DFT results

(100) silicon substrate, originally bare with buckled dimers in a p(2×2) pattern, that has taken up 5.1 × 10¹⁴ HBr/cm², recoil ejection of H from the surface, H atom 1.07 Å below the topmost atom, with 1 H-Si bond to the surface, recoil along the outward surface normal, 1.18 nm² cell, 0 K by DFT (r2SCAN) (remark: Bader's method divides the host's own bonds unreliably) → avg. Bader charge (bonded Si neighbors, pre-kick) 1.37 e